DFT results

[mBEEF] LiAgCdGeSe3Te (space group P1) (remark: doubtful: it includes the strain energy of another functional's geometry): excess enthalpy over a mechanical mixture of Cm Li2CdGeSe3Te and Cm Ag2CdGeSe3Te = -0.795 meV atom⁻¹
[PBEsol] LiAg3Cd2Ge2Se6Te2 (space group P1): excess enthalpy over a mechanical mixture of Cm Li2CdGeSe3Te and Cm Ag2CdGeSe3Te = -0.574 meV atom⁻¹